Relaxed structures from a DFT study of these cases:
- a C dangling bond (backed by three C, a C on a Si site of the top layer) with added SH near the interface of SiO2 on the polar faces of 4H-SiC (model 4)
- a C dangling bond (backed by three C, a C on a Si site of the top layer) near the interface of SiO2 on the polar faces of 4H-SiC (model 4)

They can include metastable forms and reference structures, such as a clean host or a free molecule. Learned potentials proposed many of the starting structures, and made any amorphous part.

A periodic cell (C92H8O62SSi118), relaxed in r2SCAN:
281
Lattice="11.0972 0 0 -0.4268 11.089 0 -0.2095 -0.4619 25.8273" pbc="T T T"
C 10.213 9.21 0.553
C 1.647 0.387 0.707
C 9.739 1.117 0.717
C 6.714 1.913 0.686
C 0.765 3.324 0.707
C 8.887 4.113 0.65
C 7.177 9.96 0.689
C 4.182 10.66 0.739
C 3.77 2.569 0.827
C 5.922 4.712 0.81
C 2.947 5.528 0.775
C -0.044 6.274 0.758
C 8.045 7.028 0.792
C 5.071 7.731 0.824
C 2.183 8.555 0.761
Si 6.315 0.148 1.256
Si 0.352 1.602 1.34
Si 8.452 2.365 1.299
Si 10.596 4.563 1.341
Si 1.68 6.782 1.301
Si 9.769 7.515 1.307
Si 0.805 9.742 1.307
Si 8.921 10.454 1.259
Si 3.35 0.836 1.373
Si 2.481 3.812 1.353
Si 7.628 5.299 1.372
Si 4.645 6.002 1.361
Si 6.77 8.234 1.383
Si 5.446 3.052 1.514
Si 3.842 8.966 1.511
C 6.348 0.125 3.195
C 0.363 1.594 3.231
C 8.47 2.344 3.212
C 10.603 4.553 3.234
C 1.661 6.785 3.216
C 9.764 7.519 3.215
C 0.795 9.721 3.212
C 8.912 10.457 3.182
C 3.354 0.842 3.263
C 5.476 3.055 3.348
C 2.49 3.808 3.253
C 7.624 5.289 3.262
C 4.655 6.013 3.263
C 6.775 8.252 3.266
C 3.809 8.982 3.345
Si 9.749 1.1 3.838
Si -0.054 6.287 3.845
Si 10.183 9.234 3.846
Si 7.201 9.982 3.845
Si 1.641 0.358 3.863
Si 6.778 1.829 3.884
Si 3.758 2.569 3.908
Si 0.782 3.32 3.866
Si 8.903 4.057 3.871
Si 5.924 4.794 3.909
Si 2.931 5.537 3.862
Si 8.061 7.02 3.87
Si 5.084 7.738 3.912
Si 2.074 8.494 3.879
Si 4.228 10.722 3.892
C 9.748 1.099 5.739
C 2.926 5.538 5.749
C -0.061 6.279 5.738
C 10.179 9.238 5.739
C 7.197 9.981 5.745
C 1.642 0.361 5.752
C 6.776 1.833 5.773
C 3.771 2.573 5.782
C 0.783 3.316 5.752
C 8.902 4.051 5.759
C 5.922 4.795 5.783
C 8.052 7.016 5.759
C 5.071 7.749 5.785
C 2.068 8.497 5.761
C 4.219 10.72 5.774
Si 8.051 0.606 6.401
Si 5.066 1.347 6.411
Si 2.062 2.09 6.392
Si 10.178 2.82 6.394
Si 7.201 3.559 6.407
Si 4.206 4.303 6.389
Si 1.216 5.043 6.373
Si 9.33 5.779 6.382
Si 6.345 6.519 6.406
Si 3.353 7.261 6.389
Si 0.359 8.004 6.381
Si 8.472 8.746 6.38
Si 5.496 9.483 6.402
Si 2.503 10.224 6.389
Si 10.602 10.963 6.379
C -0.068 -0.119 8.273
C 8.045 0.607 8.299
C 5.065 1.344 8.307
C 2.064 2.099 8.279
C 10.177 2.818 8.299
C 7.199 3.56 8.305
C 4.208 4.298 8.271
C 1.215 5.042 8.259
C 9.322 5.777 8.274
C 6.33 6.518 8.29
C 3.351 7.259 8.277
C 0.356 8.005 8.274
C 8.465 8.745 8.275
C 5.491 9.482 8.303
C 2.502 10.225 8.28
Si 1.645 0.376 8.89
Si 9.744 1.093 8.935
Si 6.77 1.838 8.941
Si 3.777 2.579 8.9
Si 0.785 3.33 8.916
Si 8.908 4.056 8.931
Si 5.908 4.788 8.911
Si 2.926 5.523 8.883
Si -0.065 6.268 8.882
Si 8.035 7.013 8.89
Si 5.053 7.756 8.917
Si 2.072 8.495 8.89
Si 10.171 9.249 8.89
Si 7.199 9.977 8.934
Si 4.207 10.706 8.936
C 1.648 0.389 10.759
C 9.733 1.09 10.842
C 6.768 1.841 10.839
C 3.778 2.572 10.775
C 0.781 3.338 10.815
C 8.91 4.062 10.834
C 5.899 4.783 10.795
C 2.928 5.508 10.752
C -0.062 6.268 10.755
C 8.026 7.012 10.758
C 5.048 7.758 10.811
C 2.069 8.489 10.766
C 10.174 9.254 10.768
C 7.196 9.98 10.838
C 4.203 10.699 10.843
Si 9.751 7.511 11.325
Si 3.352 0.87 11.428
Si 0.351 1.604 11.411
Si 5.459 3.057 11.447
Si 2.51 3.784 11.425
Si 7.602 5.285 11.414
Si 4.614 6.022 11.401
Si 1.656 6.743 11.356
Si 6.765 8.252 11.43
Si 0.798 9.75 11.355
Si 6.342 0.119 11.485
Si 8.471 2.345 11.491
Si 10.613 4.583 11.489
Si 3.748 8.966 11.47
Si 8.902 10.443 11.512
C 9.744 7.51 13.141
C 1.689 6.688 13.2
C 0.836 9.796 13.196
C 3.382 1.009 13.349
C 0.326 1.608 13.267
C 2.613 3.662 13.341
C 7.563 5.276 13.295
C 4.592 6.027 13.275
C 6.771 8.248 13.322
C 6.338 0.124 13.394
C 8.448 2.361 13.415
C 5.3 3.011 13.367
C 3.724 8.96 13.432
C 10.633 4.613 13.483
C 8.907 10.41 13.532
C 3.757 2.546 13.799
Si 8.093 7.018 13.817
Si 1.633 0.413 13.875
Si 5.813 4.783 13.905
Si 2.927 5.466 13.9
Si -0.009 6.476 13.934
Si 5.082 7.71 13.928
Si 1.891 8.422 13.927
Si 10.339 9.103 13.938
Si 9.751 1.1 14.001
Si 6.722 1.87 14.031
Si 0.812 3.282 13.97
Si 8.856 4.119 14.027
Si 4.18 10.72 13.954
Si 7.133 9.941 14.072
C 0.369 8.014 15.152
O 8.427 6.997 15.428
O 1.393 0.414 15.512
O 5.711 4.959 15.53
O 2.818 5.475 15.539
O 5.366 7.546 15.547
O 9.978 1.169 15.64
S 3.655 2.584 15.617
O 0.692 3.04 15.607
O 4.225 10.556 15.599
O 6.933 1.971 15.662
O 8.613 4.372 15.654
O 6.781 9.901 15.712
H 4.167 1.371 15.858
Si 0.387 1.532 16.174
H 0.371 8.075 16.233
Si 8.465 5.771 16.496
Si 5.635 6.256 16.514
Si 5.447 10.211 16.622
Si 2.917 5.557 17.155
Si 6.734 1.889 17.265
O 7.064 6.072 17.316
O 9.802 5.78 17.395
O 6.11 0.433 17.533
O 1.46 6.172 17.546
O 4.332 6.323 17.479
O 5.676 3.013 17.73
O 0.527 1.467 17.758
O 4.921 9.195 17.79
O 3.211 4.218 18.027
O 8.053 1.922 18.226
Si -0.013 6.252 18.24
O -0.359 7.8 18.597
Si 4.507 3.519 18.728
Si 0.243 0.91 19.24
O 10.5 10.416 19.181
Si 4.59 9.647 19.327
O 3.914 -0.262 19.43
O 3.814 2.287 19.46
O 0.07 5.268 19.545
Si -0.014 8.982 19.645
O 10.139 1.823 19.846
Si 8.515 1.967 19.796
O 5.35 4.403 19.807
O 1.589 9.027 19.78
O 5.949 10.09 20.024
O 1.609 0.993 20.103
Si 3.226 0.991 20.172
O 2.28 6.492 20.238
O 4.047 8.399 20.216
O 7.903 3.382 20.353
Si 2.544 8.045 20.641
O 8.011 0.769 20.783
Si 1.112 5.474 20.75
Si 6.449 3.897 20.898
O 8.227 9.248 20.931
O 10.579 8.519 21.116
Si 7.077 10.36 21.105
O 1.833 4.169 21.392
O 5.829 2.582 21.602
O 3.663 1.083 21.743
O 8.598 6.745 21.744
Si 9.152 8.265 21.806
O 6.585 5.112 21.947
O 0.413 6.19 22.025
O 2.158 8.224 22.221
Si 4.584 2.157 22.519
O 6.563 10.077 22.619
Si 7.524 6.108 22.785
O 3.798 3.509 22.947
Si 2.458 4.375 22.895
Si 1.399 7.03 23.035
O 2.622 5.955 23.306
O 6.656 7.379 23.394
O 9.18 8.578 23.412
Si 6.258 8.946 23.744
O 5.207 1.536 23.889
O 8.282 5.191 23.927
O 7.656 2.561 24.047
O 4.649 9.025 23.953
O 2.977 -0.349 24.139
O 1.011 1.431 24.106
O 10.127 3.239 24.095
O 1.476 3.927 24.073
O -0.014 10.06 24.073
O 0.327 7.467 24.172
Si 10.375 8.683 24.515
Si 8.666 3.728 24.589
Si 1.481 0.002 24.678
Si 0.483 2.843 24.688
Si 6.275 2.277 24.861
Si 3.472 9.621 24.874
O 7.045 9.472 25.062
O 5.741 3.836 25.218
O 2.455 8.325 25.198
H 9.533 0.665 25.444
H 2.774 5.075 25.512
H -0.258 5.795 25.491
H 7.795 6.568 25.53
H 3.627 2.12 25.561
H 4.803 7.274 25.559

A periodic cell (C92H8O62SSi118, charge +1, net moment 1 μB), relaxed in r2SCAN:
281
Lattice="11.0972 0 0 -0.4268 11.089 0 -0.2095 -0.4619 25.8273" pbc="T T T"
C 8.887 4.115 0.648
C 10.214 9.211 0.552
C 1.647 0.389 0.706
C 9.739 1.12 0.715
C 6.715 1.915 0.686
C 0.764 3.326 0.707
C 7.178 9.961 0.681
C 4.183 10.661 0.738
C 3.77 2.571 0.825
C 5.922 4.712 0.806
C 2.948 5.529 0.774
C -0.044 6.275 0.757
C 8.046 7.029 0.79
C 5.071 7.732 0.822
C 2.185 8.556 0.757
Si 6.315 0.152 1.254
Si 0.352 1.605 1.338
Si 8.452 2.369 1.297
Si 10.595 4.565 1.339
Si 1.679 6.785 1.298
Si 9.77 7.518 1.305
Si 0.803 9.745 1.306
Si 8.921 10.457 1.256
Si 3.349 0.838 1.371
Si 2.478 3.813 1.351
Si 7.629 5.302 1.37
Si 4.644 6.004 1.36
Si 6.769 8.237 1.379
Si 5.444 3.053 1.513
Si 3.842 8.97 1.51
C 6.35 0.125 3.194
C 0.364 1.595 3.23
C 8.471 2.345 3.211
C 10.603 4.554 3.234
C 1.662 6.787 3.215
C 9.765 7.52 3.215
C 0.796 9.721 3.211
C 8.913 10.458 3.181
C 3.355 0.842 3.262
C 5.477 3.056 3.347
C 2.49 3.809 3.252
C 7.625 5.291 3.261
C 4.656 6.014 3.261
C 6.776 8.254 3.264
C 3.81 8.982 3.345
Si 9.752 1.1 3.838
Si -0.052 6.286 3.844
Si 10.185 9.234 3.846
Si 7.204 9.982 3.845
Si 1.643 0.358 3.862
Si 6.781 1.829 3.883
Si 3.76 2.569 3.908
Si 0.784 3.32 3.866
Si 8.905 4.057 3.87
Si 5.926 4.793 3.908
Si 2.933 5.537 3.861
Si 8.063 7.02 3.87
Si 5.087 7.738 3.912
Si 2.077 8.493 3.88
Si 4.23 10.722 3.892
C 9.749 1.101 5.74
C 2.927 5.539 5.749
C -0.06 6.28 5.739
C 10.18 9.24 5.74
C 7.198 9.982 5.746
C 1.643 0.362 5.752
C 6.777 1.834 5.773
C 3.772 2.574 5.782
C 0.783 3.317 5.752
C 8.902 4.053 5.76
C 5.923 4.796 5.783
C 8.053 7.017 5.759
C 5.072 7.751 5.785
C 2.069 8.498 5.762
C 4.221 10.721 5.774
Si 8.053 0.606 6.402
Si 5.068 1.348 6.411
Si 2.063 2.09 6.392
Si 10.179 2.82 6.394
Si 7.203 3.56 6.408
Si 4.207 4.304 6.389
Si 1.217 5.043 6.373
Si 9.332 5.779 6.383
Si 6.346 6.519 6.407
Si 3.355 7.261 6.39
Si 0.361 8.005 6.382
Si 8.474 8.746 6.381
Si 5.498 9.483 6.403
Si 2.505 10.224 6.389
Si 10.604 10.963 6.379
C -0.067 -0.118 8.275
C 8.046 0.608 8.302
C 5.066 1.344 8.307
C 2.065 2.1 8.28
C 10.177 2.819 8.301
C 7.2 3.561 8.307
C 4.209 4.299 8.271
C 1.216 5.043 8.261
C 9.323 5.778 8.276
C 6.331 6.519 8.292
C 3.352 7.26 8.279
C 0.357 8.006 8.276
C 8.467 8.746 8.277
C 5.493 9.484 8.304
C 2.503 10.226 8.282
Si 1.646 0.377 8.89
Si 9.745 1.095 8.937
Si 6.77 1.841 8.941
Si 3.778 2.58 8.896
Si 0.785 3.332 8.916
Si 8.909 4.058 8.933
Si 5.908 4.79 8.911
Si 2.926 5.525 8.883
Si -0.064 6.269 8.885
Si 8.036 7.014 8.891
Si 5.054 7.758 8.918
Si 2.073 8.496 8.892
Si 10.172 9.249 8.893
Si 7.2 9.977 8.935
Si 4.208 10.707 8.935
C 1.649 0.389 10.763
C 9.735 1.09 10.845
C 6.769 1.842 10.844
C 3.78 2.573 10.773
C 0.782 3.339 10.818
C 8.911 4.062 10.839
C 5.899 4.783 10.798
C 2.929 5.51 10.754
C -0.06 6.268 10.759
C 8.027 7.012 10.761
C 5.049 7.759 10.813
C 2.07 8.49 10.77
C 10.175 9.254 10.772
C 7.199 9.979 10.839
C 4.204 10.7 10.846
Si 9.751 7.511 11.329
Si 3.354 0.872 11.421
Si 0.352 1.605 11.411
Si 5.459 3.059 11.442
Si 2.512 3.787 11.418
Si 7.603 5.287 11.417
Si 4.615 6.025 11.401
Si 1.656 6.745 11.36
Si 6.766 8.252 11.432
Si 0.799 9.751 11.358
Si 6.345 0.118 11.484
Si 8.473 2.346 11.494
Si 10.613 4.585 11.493
Si 3.75 8.967 11.473
Si 8.903 10.444 11.515
C 9.745 7.509 13.146
C 1.69 6.69 13.205
C 0.837 9.797 13.201
C 3.384 1.01 13.348
C 0.329 1.609 13.268
C 2.614 3.665 13.337
C 7.564 5.276 13.299
C 4.593 6.028 13.275
C 6.773 8.247 13.324
C 6.341 0.122 13.391
C 8.452 2.36 13.42
C 5.308 3.012 13.372
C 3.726 8.961 13.441
C 10.634 4.612 13.492
C 8.909 10.411 13.539
C 3.751 2.543 13.783
Si 8.095 7.017 13.824
Si 1.635 0.412 13.87
Si 5.816 4.789 13.907
Si 2.928 5.471 13.902
Si -0.008 6.478 13.944
Si 5.086 7.708 13.932
Si 1.892 8.422 13.935
Si 10.339 9.101 13.945
Si 9.758 1.099 14.005
Si 6.73 1.862 14.03
Si 0.815 3.283 13.966
Si 8.855 4.117 14.034
Si 4.188 10.718 13.953
Si 7.134 9.937 14.074
C 0.371 8.015 15.158
O 8.427 6.99 15.434
O 1.446 0.447 15.516
O 5.684 4.939 15.534
O 2.821 5.453 15.54
O 5.368 7.533 15.548
O 10.005 1.18 15.642
S 3.688 2.589 15.602
O 0.761 3.035 15.609
O 4.228 10.601 15.603
O 6.91 1.966 15.661
O 8.606 4.364 15.658
O 6.77 9.892 15.709
H 4.137 1.339 15.842
Si 0.409 1.536 16.184
H 0.372 8.075 16.24
Si 8.462 5.764 16.502
Si 5.625 6.245 16.52
Si 5.445 10.212 16.628
Si 2.905 5.556 17.16
Si 6.727 1.887 17.27
O 7.054 6.053 17.314
O 9.797 5.769 17.398
O 6.136 0.421 17.545
O 1.449 6.167 17.54
O 4.321 6.32 17.481
O 5.611 2.978 17.688
O 0.548 1.466 17.765
O 4.897 9.196 17.781
O 3.203 4.204 18.009
O 8.038 1.965 18.228
Si -0.021 6.246 18.247
O -0.367 7.795 18.593
Si 4.489 3.509 18.733
Si 0.241 0.902 19.246
O 10.495 10.411 19.171
Si 4.583 9.641 19.327
O 3.919 -0.257 19.436
O 3.789 2.291 19.477
O 0.065 5.26 19.547
Si -0.019 8.978 19.642
O 10.133 1.819 19.835
Si 8.511 1.975 19.799
O 5.368 4.388 19.781
O 1.584 9.024 19.77
O 5.953 10.066 20.011
O 1.601 0.978 20.118
Si 3.218 0.985 20.187
O 2.27 6.489 20.234
O 4.038 8.393 20.211
O 7.911 3.388 20.371
Si 2.536 8.041 20.636
O 7.994 0.769 20.766
Si 1.105 5.468 20.754
Si 6.45 3.897 20.9
O 8.235 9.258 20.931
O 10.58 8.514 21.113
Si 7.074 10.357 21.097
O 1.832 4.167 21.395
O 5.822 2.583 21.598
O 8.589 6.747 21.738
O 3.66 1.08 21.754
Si 9.151 8.264 21.803
O 6.571 5.118 21.943
O 0.407 6.186 22.028
O 2.151 8.224 22.216
Si 4.582 2.158 22.521
O 6.557 10.077 22.611
Si 7.517 6.111 22.78
O 3.8 3.512 22.949
Si 2.459 4.377 22.896
Si 1.395 7.028 23.032
O 2.621 5.957 23.306
O 6.653 7.38 23.396
O 9.178 8.575 23.41
Si 6.256 8.948 23.738
O 5.208 1.538 23.891
O 8.275 5.192 23.923
O 7.656 2.561 24.046
O 4.648 9.025 23.953
O 2.976 -0.346 24.139
O 1.007 1.433 24.105
O 10.128 3.246 24.094
O 1.481 3.928 24.079
O -0.016 10.06 24.073
O 0.329 7.467 24.174
Si 10.374 8.682 24.51
Si 8.665 3.732 24.583
Si 1.479 0.003 24.674
Si 0.483 2.846 24.684
Si 6.276 2.279 24.858
Si 3.471 9.623 24.87
O 7.043 9.479 25.058
O 5.744 3.839 25.219
O 2.453 8.328 25.199
H 9.534 0.667 25.442
H 2.775 5.078 25.51
H -0.257 5.796 25.489
H 7.797 6.567 25.527
H 3.625 2.12 25.559
H 4.803 7.275 25.557

A periodic cell (C92H8O62SSi118, charge +2), relaxed in r2SCAN:
281
Lattice="11.0972 0 0 -0.4268 11.089 0 -0.2095 -0.4619 25.8273" pbc="T T T"
C 10.216 9.21 0.547
C 8.887 4.115 0.644
C 1.648 0.388 0.701
C 9.74 1.121 0.71
C 6.715 1.917 0.683
C 0.764 3.326 0.702
C 2.188 8.557 0.748
C 7.18 9.959 0.67
C 4.185 10.662 0.733
C 3.769 2.571 0.82
C 5.923 4.709 0.797
C 2.949 5.53 0.768
C -0.044 6.274 0.751
C 8.046 7.03 0.785
C 5.07 7.732 0.818
Si 6.314 0.157 1.25
Si 0.352 1.607 1.333
Si 8.451 2.371 1.292
Si 2.475 3.814 1.345
Si 10.593 4.565 1.333
Si 1.676 6.787 1.292
Si 9.769 7.522 1.3
Si 0.8 9.749 1.301
Si 8.923 10.46 1.251
Si 3.347 0.84 1.366
Si 7.63 5.304 1.365
Si 4.641 6.007 1.356
Si 6.768 8.239 1.375
Si 5.442 3.053 1.508
Si 3.843 8.975 1.508
C 6.352 0.125 3.19
C 0.365 1.594 3.226
C 8.473 2.345 3.208
C 2.491 3.808 3.247
C 10.604 4.553 3.23
C 1.663 6.787 3.209
C 9.766 7.52 3.21
C 0.797 9.721 3.206
C 8.914 10.458 3.176
C 3.357 0.842 3.258
C 5.478 3.055 3.343
C 7.625 5.291 3.256
C 4.657 6.013 3.257
C 6.777 8.254 3.259
C 3.812 8.983 3.341
Si 9.754 1.098 3.837
Si -0.05 6.284 3.842
Si 10.187 9.232 3.843
Si 7.207 9.98 3.844
Si 1.646 0.357 3.86
Si 6.785 1.828 3.88
Si 3.762 2.568 3.905
Si 0.786 3.318 3.864
Si 8.908 4.054 3.868
Si 5.928 4.791 3.906
Si 2.935 5.535 3.858
Si 8.066 7.018 3.868
Si 5.09 7.736 3.909
Si 2.079 8.491 3.878
Si 4.233 10.721 3.89
C 1.643 0.362 5.749
C 9.749 1.101 5.738
C 0.783 3.318 5.75
C 2.927 5.54 5.745
C -0.06 6.281 5.736
C 10.181 9.24 5.736
C 7.198 9.982 5.744
C 6.777 1.835 5.769
C 3.772 2.574 5.779
C 8.902 4.054 5.756
C 5.923 4.796 5.78
C 8.053 7.018 5.756
C 5.072 7.751 5.781
C 2.069 8.499 5.759
C 4.221 10.722 5.771
Si 8.054 0.606 6.402
Si 5.069 1.347 6.411
Si 2.065 2.09 6.392
Si 10.181 2.819 6.394
Si 7.204 3.559 6.408
Si 4.209 4.303 6.389
Si 1.219 5.042 6.373
Si 9.333 5.779 6.383
Si 6.348 6.518 6.406
Si 3.357 7.261 6.39
Si 0.362 8.004 6.381
Si 8.476 8.745 6.381
Si 5.5 9.482 6.403
Si 2.507 10.224 6.389
Si 10.606 10.962 6.379
C -0.068 -0.117 8.273
C 8.045 0.609 8.3
C 5.065 1.345 8.306
C 2.064 2.101 8.278
C 10.176 2.82 8.299
C 7.2 3.561 8.305
C 4.208 4.3 8.269
C 1.215 5.044 8.259
C 9.322 5.779 8.274
C 6.33 6.52 8.289
C 3.351 7.261 8.277
C 0.356 8.007 8.274
C 8.466 8.747 8.276
C 5.492 9.484 8.302
C 2.503 10.227 8.28
Si 1.645 0.38 8.892
Si 9.743 1.096 8.94
Si 6.768 1.843 8.944
Si 3.776 2.583 8.899
Si 0.783 3.334 8.918
Si 8.907 4.06 8.936
Si 5.906 4.793 8.912
Si 2.924 5.527 8.885
Si -0.066 6.271 8.886
Si 8.034 7.016 8.893
Si 5.053 7.76 8.92
Si 2.071 8.498 8.894
Si 10.17 9.252 8.894
Si 7.198 9.979 8.938
Si 4.207 10.709 8.938
C 1.649 0.39 10.762
C 9.734 1.09 10.844
C 6.77 1.841 10.843
C 3.779 2.574 10.773
C 0.781 3.34 10.817
C 8.911 4.062 10.838
C 5.899 4.783 10.795
C 2.928 5.509 10.753
C -0.06 6.268 10.758
C 8.027 7.012 10.76
C 5.049 7.759 10.812
C 2.07 8.49 10.769
C 10.174 9.255 10.771
C 7.198 9.98 10.84
C 4.203 10.7 10.844
Si 9.749 7.513 11.333
Si 3.355 0.874 11.427
Si 0.35 1.607 11.415
Si 5.456 3.063 11.448
Si 2.51 3.788 11.426
Si 7.6 5.288 11.421
Si 4.613 6.027 11.406
Si 1.654 6.747 11.364
Si 6.764 8.254 11.437
Si 0.797 9.753 11.362
Si 6.342 0.121 11.49
Si 8.471 2.348 11.5
Si 10.611 4.586 11.5
Si 3.748 8.969 11.478
Si 8.901 10.445 11.522
C 9.744 7.509 13.147
C 1.69 6.689 13.206
C 0.837 9.797 13.202
C 3.384 1.01 13.348
C 0.328 1.61 13.268
C 2.612 3.665 13.339
C 7.562 5.275 13.299
C 4.593 6.026 13.275
C 6.772 8.247 13.325
C 6.339 0.123 13.394
C 8.451 2.361 13.42
C 5.308 3.01 13.37
C 3.725 8.959 13.439
C 10.631 4.614 13.492
C 8.907 10.411 13.538
C 3.751 2.53 13.795
Si 8.095 7.015 13.831
Si 1.635 0.411 13.877
Si 5.816 4.785 13.916
Si 2.929 5.467 13.911
Si 5.086 7.705 13.939
Si 1.893 8.419 13.939
Si 9.758 1.098 14.012
Si 6.729 1.862 14.041
Si 0.816 3.282 13.974
Si 8.855 4.116 14.042
Si -0.006 6.476 13.95
Si 10.343 9.098 13.951
Si 4.186 10.713 13.961
Si 7.134 9.936 14.083
C 0.372 8.013 15.161
O 8.43 6.989 15.436
O 1.435 0.444 15.516
O 5.692 4.946 15.537
O 2.821 5.461 15.543
O 10.002 1.179 15.645
S 3.691 2.592 15.609
O 0.747 3.037 15.612
O 5.37 7.534 15.551
O 4.226 10.584 15.605
O 6.917 1.971 15.665
O 8.605 4.366 15.66
O 6.77 9.894 15.712
H 4.091 1.33 15.861
Si 0.406 1.537 16.193
H 0.375 8.073 16.242
Si 8.464 5.765 16.51
Si 5.628 6.248 16.529
Si 5.444 10.21 16.635
Si 2.906 5.557 17.168
Si 6.727 1.89 17.277
O 7.058 6.059 17.319
O 9.804 5.768 17.394
O 6.127 0.426 17.542
O 1.451 6.171 17.541
O 4.322 6.323 17.485
O 5.623 2.988 17.7
O 0.548 1.466 17.77
O 4.904 9.192 17.787
O 3.204 4.205 18.014
O 8.042 1.957 18.23
Si -0.019 6.248 18.25
O -0.368 7.796 18.594
Si 4.49 3.51 18.738
O 10.495 10.412 19.175
Si 0.241 0.903 19.253
Si 4.581 9.641 19.331
O 3.913 -0.261 19.429
O 3.792 2.289 19.478
O 0.066 5.257 19.546
Si -0.019 8.979 19.642
O 10.136 1.824 19.839
Si 8.514 1.976 19.802
O 5.362 4.391 19.791
O 1.585 9.021 19.772
O 5.946 10.081 20.016
O 1.601 0.979 20.122
Si 3.218 0.982 20.184
O 2.271 6.486 20.237
O 4.041 8.393 20.217
O 7.909 3.389 20.369
Si 2.537 8.04 20.637
O 8.002 0.772 20.773
Si 1.106 5.464 20.752
Si 6.449 3.896 20.901
O 8.227 9.253 20.928
O 10.579 8.513 21.114
Si 7.075 10.361 21.095
O 1.834 4.163 21.396
O 5.826 2.58 21.602
O 8.588 6.744 21.737
O 3.662 1.072 21.753
Si 9.148 8.262 21.796
O 6.57 5.112 21.952
O 0.406 6.179 22.028
O 2.151 8.222 22.219
Si 4.581 2.153 22.516
O 6.56 10.08 22.613
Si 7.516 6.11 22.776
Si 2.463 4.375 22.893
O 3.801 3.505 22.955
Si 1.396 7.023 23.026
O 2.623 5.955 23.308
O 6.656 7.378 23.402
O 9.176 8.571 23.408
Si 6.26 8.946 23.729
O 5.204 1.533 23.892
O 8.275 5.196 23.927
O 7.657 2.56 24.046
O 4.652 9.02 23.957
O 2.977 -0.346 24.136
O 1.005 1.432 24.102
O 10.128 3.247 24.091
O 1.487 3.929 24.082
O -0.016 10.058 24.071
O 0.333 7.464 24.176
Si 10.376 8.677 24.497
Si 8.665 3.734 24.574
Si 1.478 0.003 24.663
Si 0.484 2.848 24.674
Si 6.275 2.277 24.848
Si 3.474 9.625 24.861
O 7.042 9.484 25.057
O 5.745 3.84 25.217
O 2.452 8.331 25.2
H 9.535 0.668 25.437
H 2.775 5.078 25.505
H -0.256 5.796 25.483
H 7.799 6.566 25.522
H 3.627 2.12 25.553
H 4.803 7.277 25.552
